Relaxed structures from a DFT study of Ir on Si's site at the Lomer edge dislocation in Si (Fd-3m)

They can include metastable forms and reference structures, such as a clean host or a free molecule. Learned potentials proposed many of the starting structures, and made any amorphous part.

The defect in the dipole's cell (IrSi559, net moment 1 μB), relaxed in r2SCAN:
560
Lattice="19.118 -19.3038 -1.9265 19.1181 19.3038 1.9234 0 0 15.3992" pbc="T T T"
Si 19.198 -17.25 -0.001
Si 21.215 -15.867 -0.002
Si 17.389 -15.843 -0.002
Si 15.895 -11.679 0
Si 19.627 -11.741 -0.002
Si 23.469 -11.733 -0.003
Si 12.123 -11.559 -0.004
Si 25.449 -10.369 -0.003
Si 10.195 -10.292 -0.002
Si 14.049 -10.296 -0.002
Si 17.784 -10.318 -0.001
Si 21.551 -10.346 -0.003
Si 8.274 -6.474 -0.001
Si 12.115 -6.474 -0.002
Si 15.826 -6.311 -0.003
Si 19.531 -6.194 -0.002
Si 23.398 -6.165 -0.003
Si 27.352 -6.032 -0.003
Si 31.274 -6.032 -0.003
Si 10.194 -5.239 -0.001
Si 6.492 -5.024 -0.001
Si 13.898 -5.024 -0.002
Si 17.578 -4.817 -0.003
Si 21.395 -4.806 -0.002
Si 25.29 -4.736 -0.004
Si 33.336 -4.737 -0.003
Si 29.313 -4.567 -0.003
Si 9.004 -1.244 -0.001
Si 11.386 -1.245 -0.001
Si 5.41 -0.766 0
Si 14.979 -0.765 -0.002
Si 1.538 -0.709 -0.001
Si 18.852 -0.709 -0.002
Si 22.726 -0.665 -0.003
Si 35.9 -0.665 -0.004
Si 26.668 -0.528 -0.005
Si 31.958 -0.527 -0.005
Si 18.85 -18.594 1.924
Si 17.58 -14.486 1.923
Si 21.395 -14.497 1.923
Si 19.532 -13.108 1.923
Si 23.396 -13.136 1.923
Si 15.827 -12.992 1.924
Si 10.195 -9.013 1.924
Si 14.049 -9.009 1.922
Si 17.784 -8.983 1.924
Si 21.552 -8.955 1.922
Si 25.45 -8.933 1.922
Si 29.313 -8.925 1.922
Si 8.263 -7.747 1.925
Si 12.126 -7.747 1.924
Si 15.894 -7.623 1.922
Si 19.628 -7.561 1.923
Si 23.47 -7.568 1.922
Si 27.376 -7.481 1.922
Si 10.195 -3.993 1.924
Si 6.584 -3.722 1.924
Si 13.806 -3.723 1.923
Si 17.389 -3.46 1.922
Si 21.217 -3.435 1.922
Si 25.166 -3.337 1.92
Si 33.461 -3.337 1.92
Si 29.313 -3.105 1.922
Si 8.506 -2.478 1.924
Si 11.883 -2.479 1.924
Si 4.987 -2.099 1.924
Si 15.402 -2.099 1.923
Si 19.199 -2.053 1.923
Si 23.058 -2.019 1.922
Si 35.568 -2.018 1.921
Si 27.061 -1.887 1.92
Si 31.565 -1.887 1.92
Si 7.939 1.895 1.924
Si 12.45 1.894 1.924
Si 3.938 2.021 1.925
Si 16.452 2.021 1.924
Si 20.31 2.054 1.924
Si 24.105 2.098 1.925
Si 34.521 2.099 1.923
Si 27.619 2.474 1.927
Si 31.007 2.473 1.928
Si 10.194 3.11 1.924
Si 6.044 3.342 1.924
Si 14.345 3.342 1.924
Si 18.292 3.437 1.924
Si 22.119 3.46 1.924
Si 25.7 3.722 1.924
Si 32.925 3.722 1.924
Si 8.258 7.484 1.924
Si 12.132 7.484 1.924
Si 16.038 7.57 1.924
Si 19.881 7.562 1.923
Si 23.612 7.625 1.924
Si 27.385 7.744 1.92
Si 10.195 8.928 1.924
Si 14.058 8.935 1.924
Si 17.957 8.956 1.924
Si 21.724 8.986 1.924
Si 25.459 9.007 1.922
Si 23.682 12.993 1.921
Si 16.11 13.139 1.924
Si 19.976 13.109 1.923
Si 18.112 14.498 1.924
Si 21.929 14.487 1.923
Si 29.313 3.977 2.018
Si 19.199 -17.25 3.848
Si 21.216 -15.867 3.848
Si 17.39 -15.843 3.848
Si 15.895 -11.68 3.849
Si 19.629 -11.74 3.848
Si 23.47 -11.733 3.847
Si 12.132 -11.55 3.849
Si 25.45 -10.368 3.847
Si 10.194 -10.293 3.849
Si 14.055 -10.288 3.849
Si 17.784 -10.319 3.849
Si 21.552 -10.345 3.848
Si 8.274 -6.472 3.849
Si 12.115 -6.472 3.849
Si 15.825 -6.311 3.849
Si 19.531 -6.194 3.848
Si 23.398 -6.165 3.846
Si 27.351 -6.034 3.847
Si 31.275 -6.034 3.847
Si 10.194 -5.238 3.849
Si 6.491 -5.023 3.849
Si 13.899 -5.023 3.849
Si 17.578 -4.817 3.848
Si 21.395 -4.806 3.847
Si 25.29 -4.737 3.845
Si 33.337 -4.738 3.845
Si 29.313 -4.57 3.846
Si 9.004 -1.245 3.849
Si 11.386 -1.246 3.849
Si 5.411 -0.766 3.85
Si 14.977 -0.766 3.848
Si 1.541 -0.711 3.85
Si 18.849 -0.711 3.849
Si 22.722 -0.668 3.848
Si 35.904 -0.667 3.847
Si 26.663 -0.548 3.85
Si 31.964 -0.548 3.85
Si 7.546 0.544 3.849
Si 12.842 0.544 3.849
Si 3.604 0.667 3.85
Si 16.785 0.667 3.849
Si 20.658 0.71 3.848
Si 24.53 0.765 3.849
Si 34.097 0.765 3.848
Si 28.12 1.239 3.848
Si 30.506 1.238 3.849
Si 10.195 4.572 3.849
Si 6.17 4.741 3.849
Si 14.219 4.74 3.849
Si 18.113 4.807 3.849
Si 21.928 4.817 3.849
Si 25.607 5.024 3.848
Si 33.019 5.024 3.848
Si 8.232 6.036 3.849
Si 12.157 6.035 3.849
Si 16.111 6.168 3.849
Si 19.976 6.196 3.849
Si 23.68 6.312 3.848
Si 27.387 6.476 3.849
Si 31.239 6.476 3.849
Si 17.956 10.348 3.848
Si 21.723 10.322 3.848
Si 25.458 10.294 3.846
Si 14.058 10.371 3.849
Si 16.038 11.735 3.848
Si 19.879 11.743 3.849
Si 23.614 11.681 3.846
Si 12.131 11.822 3.848
Si 22.118 15.843 3.848
Si 18.29 15.869 3.848
Si 20.308 17.251 3.848
Si 29.313 5.256 3.895
Si 18.85 -18.594 5.773
Si 17.58 -14.486 5.773
Si 21.395 -14.496 5.773
Si 19.532 -13.107 5.773
Si 23.396 -13.136 5.772
Si 15.827 -12.993 5.773
Si 10.195 -9.012 5.774
Si 14.049 -9.01 5.777
Si 17.784 -8.982 5.773
Si 21.552 -8.954 5.773
Si 25.45 -8.933 5.773
Si 29.313 -8.925 5.772
Si 8.263 -7.747 5.774
Si 12.126 -7.747 5.774
Si 15.894 -7.623 5.776
Si 19.628 -7.561 5.773
Si 23.471 -7.567 5.772
Si 27.376 -7.481 5.772
Si 10.194 -3.993 5.775
Si 6.584 -3.723 5.775
Si 13.806 -3.723 5.774
Si 17.388 -3.461 5.773
Si 21.216 -3.436 5.773
Si 25.162 -3.344 5.772
Si 33.465 -3.344 5.772
Si 29.313 -3.112 5.772
Si 8.506 -2.478 5.774
Si 11.883 -2.479 5.775
Si 4.987 -2.1 5.775
Si 15.402 -2.099 5.774
Si 19.198 -2.054 5.773
Si 23.056 -2.021 5.773
Si 35.569 -2.021 5.772
Si 27.058 -1.9 5.773
Si 31.569 -1.9 5.772
Si 7.939 1.895 5.774
Si 12.449 1.894 5.774
Si 3.938 2.021 5.774
Si 16.451 2.021 5.774
Si 20.309 2.054 5.773
Si 24.105 2.098 5.773
Si 34.522 2.099 5.772
Si 27.621 2.474 5.771
Si 31.005 2.473 5.772
Si 10.194 3.11 5.774
Si 6.045 3.343 5.774
Si 14.344 3.342 5.774
Si 18.291 3.437 5.774
Si 22.118 3.461 5.774
Si 25.701 3.722 5.773
Si 32.924 3.722 5.772
Si 29.313 3.982 5.776
Si 8.258 7.484 5.774
Si 12.131 7.484 5.774
Si 16.037 7.57 5.774
Si 19.879 7.564 5.774
Si 23.612 7.624 5.773
Si 27.375 7.754 5.773
Si 10.195 8.928 5.774
Si 14.058 8.935 5.774
Si 17.955 8.957 5.774
Si 21.723 8.986 5.773
Si 25.452 9.015 5.773
Si 23.682 12.993 5.773
Si 16.111 13.138 5.773
Si 19.976 13.11 5.773
Si 18.112 14.499 5.773
Si 21.929 14.487 5.773
Si 19.198 -17.25 7.698
Si 21.215 -15.867 7.698
Si 17.389 -15.843 7.698
Si 15.895 -11.679 7.697
Si 19.627 -11.741 7.698
Si 23.469 -11.733 7.698
Si 12.122 -11.56 7.702
Si 25.449 -10.368 7.698
Si 10.195 -10.292 7.699
Si 14.048 -10.297 7.701
Si 17.784 -10.318 7.698
Si 21.551 -10.346 7.698
Si 8.274 -6.474 7.7
Si 12.115 -6.473 7.7
Si 15.826 -6.311 7.701
Si 19.531 -6.194 7.698
Si 23.397 -6.165 7.699
Si 27.351 -6.033 7.698
Si 31.275 -6.034 7.698
Si 10.194 -5.239 7.7
Si 6.491 -5.024 7.7
Si 13.898 -5.024 7.699
Si 17.578 -4.817 7.699
Si 21.395 -4.806 7.699
Si 25.289 -4.738 7.699
Si 33.337 -4.738 7.699
Si 29.313 -4.57 7.699
Si 9.004 -1.245 7.699
Si 11.386 -1.245 7.699
Si 5.411 -0.766 7.7
Si 14.977 -0.765 7.698
Si 1.541 -0.71 7.7
Si 18.849 -0.71 7.698
Si 22.722 -0.668 7.698
Si 35.904 -0.667 7.696
Si 26.663 -0.548 7.695
Si 31.964 -0.548 7.695
Si 7.546 0.544 7.699
Si 12.842 0.544 7.699
Si 3.604 0.667 7.7
Si 16.785 0.668 7.698
Si 20.658 0.71 7.698
Si 24.53 0.765 7.697
Si 34.097 0.765 7.696
Si 28.12 1.239 7.694
Si 30.506 1.238 7.695
Si 10.195 4.572 7.699
Si 6.17 4.741 7.699
Si 14.219 4.74 7.699
Si 18.112 4.808 7.699
Si 21.928 4.817 7.698
Si 25.607 5.024 7.697
Si 33.018 5.023 7.696
Si 29.313 5.256 7.657
Si 8.232 6.036 7.699
Si 12.157 6.036 7.699
Si 16.11 6.168 7.699
Si 19.976 6.196 7.699
Si 23.68 6.312 7.697
Si 27.387 6.476 7.696
Si 31.239 6.476 7.696
Si 17.955 10.348 7.699
Si 21.723 10.322 7.698
Si 25.458 10.294 7.701
Si 14.058 10.371 7.699
Si 16.037 11.736 7.699
Si 19.878 11.743 7.698
Si 23.614 11.682 7.7
Si 12.131 11.823 7.699
Si 22.119 15.842 7.699
Si 18.292 15.868 7.699
Si 20.31 17.25 7.698
Si 29.313 3.978 9.537
Si 18.845 -18.593 9.623
Si 17.577 -14.487 9.623
Si 21.394 -14.497 9.623
Si 19.53 -13.109 9.623
Si 23.395 -13.136 9.623
Si 15.829 -12.991 9.621
Si 10.195 -9.015 9.626
Si 14.048 -9.015 9.627
Si 17.783 -8.984 9.624
Si 21.552 -8.955 9.623
Si 25.45 -8.933 9.623
Si 29.313 -8.925 9.623
Si 8.263 -7.75 9.625
Si 12.126 -7.749 9.624
Si 15.891 -7.627 9.625
Si 19.627 -7.562 9.623
Si 23.47 -7.568 9.623
Si 27.376 -7.481 9.623
Si 10.195 -3.993 9.624
Si 6.584 -3.722 9.624
Si 13.806 -3.722 9.624
Si 17.39 -3.459 9.624
Si 21.217 -3.435 9.623
Si 25.165 -3.337 9.624
Si 33.461 -3.338 9.625
Si 29.313 -3.105 9.623
Si 8.506 -2.478 9.624
Si 11.883 -2.479 9.624
Si 4.987 -2.099 9.625
Si 15.402 -2.098 9.623
Si 19.199 -2.053 9.624
Si 23.058 -2.019 9.623
Si 35.568 -2.018 9.622
Si 27.061 -1.887 9.625
Si 31.566 -1.888 9.625
Si 7.939 1.895 9.624
Si 12.45 1.895 9.624
Si 3.938 2.021 9.624
Si 16.452 2.021 9.623
Si 20.31 2.054 9.623
Si 24.105 2.098 9.621
Si 34.521 2.099 9.62
Si 27.619 2.473 9.615
Si 31.006 2.473 9.616
Si 10.194 3.11 9.624
Si 6.044 3.343 9.624
Si 14.345 3.342 9.624
Si 18.292 3.437 9.624
Si 22.119 3.461 9.623
Si 25.7 3.722 9.621
Si 32.925 3.722 9.62
Si 8.258 7.484 9.624
Si 12.132 7.484 9.624
Si 16.038 7.57 9.624
Si 19.881 7.563 9.624
Si 23.612 7.626 9.621
Si 27.386 7.744 9.625
Si 10.195 8.928 9.624
Si 14.058 8.935 9.624
Si 17.956 8.957 9.624
Si 21.723 8.987 9.622
Si 25.459 9.007 9.625
Si 23.682 12.993 9.625
Si 16.111 13.138 9.625
Si 19.976 13.109 9.624
Si 18.112 14.498 9.624
Si 21.929 14.487 9.624
Si 29.313 5.195 11.443
Si 19.178 -17.246 11.548
Si 21.204 -15.867 11.547
Si 17.362 -15.84 11.548
Si 15.893 -11.682 11.548
Si 19.627 -11.741 11.548
Si 23.469 -11.733 11.547
Si 12.116 -11.575 11.548
Si 25.449 -10.368 11.547
Si 14.04 -10.307 11.549
Si 17.781 -10.32 11.548
Si 21.551 -10.346 11.547
Si 8.274 -6.474 11.549
Si 12.115 -6.473 11.549
Si 15.826 -6.312 11.548
Si 19.531 -6.194 11.548
Si 23.398 -6.165 11.548
Si 27.352 -6.032 11.547
Si 31.275 -6.032 11.548
Si 10.194 -5.239 11.549
Si 6.491 -5.024 11.549
Si 13.898 -5.024 11.549
Si 17.578 -4.817 11.548
Si 21.395 -4.806 11.548
Si 25.29 -4.736 11.548
Si 33.336 -4.737 11.548
Si 29.313 -4.567 11.548
Si 9.004 -1.244 11.549
Si 11.386 -1.245 11.549
Si 5.41 -0.765 11.55
Si 14.979 -0.765 11.548
Si 18.852 -0.709 11.549
Si 22.726 -0.665 11.549
Si 35.901 -0.665 11.547
Si 26.668 -0.529 11.55
Si 31.959 -0.529 11.55
Si 7.545 0.544 11.549
Si 12.843 0.544 11.549
Si 3.602 0.668 11.549
Si 16.787 0.668 11.548
Si 20.662 0.711 11.548
Si 24.535 0.766 11.546
Si 34.092 0.767 11.545
Si 10.195 4.572 11.549
Si 6.169 4.741 11.549
Si 14.22 4.74 11.549
Si 18.114 4.807 11.549
Si 21.931 4.816 11.549
Si 25.602 5.027 11.542
Si 33.024 5.026 11.542
Si 8.232 6.036 11.549
Si 12.157 6.035 11.549
Si 16.111 6.167 11.549
Si 19.978 6.195 11.549
Si 23.678 6.314 11.545
Si 27.399 6.452 11.549
Si 31.228 6.452 11.549
Si 17.956 10.348 11.549
Si 21.724 10.321 11.548
Si 14.058 10.371 11.549
Si 16.038 11.735 11.55
Si 19.879 11.742 11.549
Si 23.616 11.678 11.549
Si 12.131 11.823 11.55
Si 22.117 15.844 11.549
Si 18.291 15.869 11.549
Si 20.308 17.251 11.549
Si 1.538 -0.708 11.55
Si 28.126 1.266 11.551
Si 30.5 1.266 11.552
Si 25.46 10.288 11.551
Si 18.845 -18.593 13.473
Si 17.577 -14.487 13.472
Si 21.394 -14.497 13.472
Si 19.53 -13.109 13.472
Si 23.395 -13.136 13.472
Si 15.829 -12.991 13.476
Si 10.195 -9.015 13.471
Si 14.048 -9.015 13.47
Si 17.783 -8.984 13.473
Si 21.552 -8.955 13.472
Si 25.45 -8.933 13.472
Si 29.313 -8.925 13.472
Si 8.263 -7.75 13.473
Si 12.126 -7.749 13.473
Si 15.891 -7.627 13.472
Si 19.627 -7.562 13.472
Si 23.47 -7.568 13.472
Si 27.376 -7.48 13.472
Si 10.194 -3.993 13.473
Si 6.584 -3.722 13.474
Si 13.806 -3.723 13.473
Si 17.39 -3.46 13.472
Si 21.217 -3.435 13.472
Si 25.166 -3.336 13.472
Si 33.46 -3.336 13.472
Si 29.313 -3.102 13.472
Si 8.506 -2.478 13.473
Si 11.883 -2.479 13.474
Si 4.986 -2.099 13.474
Si 15.402 -2.099 13.473
Si 19.199 -2.053 13.473
Si 23.058 -2.019 13.473
Si 35.568 -2.019 13.472
Si 27.059 -1.884 13.472
Si 31.567 -1.884 13.472
Si 7.937 1.895 13.474
Si 12.452 1.895 13.474
Si 3.93 2.022 13.474
Si 16.459 2.022 13.473
Si 20.33 2.057 13.473
Si 24.149 2.102 13.473
Si 34.478 2.103 13.471
Si 27.724 2.569 13.468
Si 30.901 2.569 13.469
Si 10.194 3.111 13.474
Si 6.04 3.343 13.474
Si 14.349 3.342 13.474
Si 18.303 3.437 13.473
Si 22.147 3.462 13.473
Si 25.744 3.743 13.471
Si 32.882 3.743 13.471
Ir 29.313 4.169 13.482
Si 8.258 7.484 13.474
Si 12.132 7.484 13.474
Si 16.038 7.57 13.474
Si 19.881 7.563 13.473
Si 23.615 7.622 13.473
Si 27.392 7.729 13.472
Si 10.195 8.928 13.474
Si 14.058 8.935 13.474
Si 17.957 8.956 13.474
Si 21.726 8.984 13.473
Si 25.467 8.997 13.473
Si 29.313 9.005 13.472
Si 23.682 12.992 13.473
Si 16.11 13.139 13.474
Si 19.976 13.109 13.473
Si 18.112 14.498 13.474
Si 21.929 14.486 13.473
Si 7.545 0.544 15.399
Si 12.843 0.544 15.398
Si 3.602 0.667 15.399
Si 16.787 0.668 15.398
Si 20.662 0.711 15.398
Si 24.535 0.767 15.399
Si 34.092 0.767 15.398
Si 28.125 1.269 15.389
Si 30.5 1.269 15.39
Si 10.195 4.572 15.399
Si 6.169 4.74 15.398
Si 14.22 4.74 15.399
Si 18.114 4.807 15.398
Si 21.931 4.816 15.398
Si 25.602 5.026 15.402
Si 33.024 5.025 15.401
Si 8.232 6.035 15.398
Si 12.157 6.035 15.398
Si 16.111 6.167 15.398
Si 19.978 6.194 15.397
Si 23.679 6.313 15.4
Si 27.397 6.454 15.395
Si 31.23 6.454 15.394
Si 17.956 10.348 15.399
Si 21.724 10.321 15.397
Si 25.46 10.288 15.394
Si 14.058 10.371 15.399
Si 16.038 11.735 15.399
Si 19.879 11.742 15.398
Si 23.616 11.678 15.396
Si 12.131 11.823 15.399
Si 22.117 15.843 15.398
Si 18.291 15.869 15.398
Si 20.308 17.25 15.398
Si 29.313 5.203 15.517
